When K2AsH (space group Cmcm, orthorhombic) is calculated with HSE06 hybrid DFT, the calculated smallest direct gap is 1.85 eV.
When ZnGaAlO4 (space group Imma, orthorhombic) is calculated with HSE06 hybrid DFT, the calculated smallest direct gap is 5.16 eV.
In the lab, AgAsS2 (phase not stated) shows a smallest direct gap of 2.14 eV (293 K, photoconductivity spectral maximum). We ran HSE06 hybrid DFT on AgAsS2 (space group R-3) and found that its calculated smallest direct gap is 2.48 eV.
We ran HSE06 hybrid DFT on LaSbOTe2 (space group P4/nmm, tetragonal) and found that its calculated smallest direct gap is 0.06 eV and its calculated band gap with SOC is 0.00 eV.